Simulation summary

Calculations on InSiTe3 in R-3 with HSE06 yield a calculated minimum direct band gap of 1.36 eV.
Calculations on LiAg2F6 in C2/c with HSE06 yield a calculated minimum direct band gap of 2.00 eV.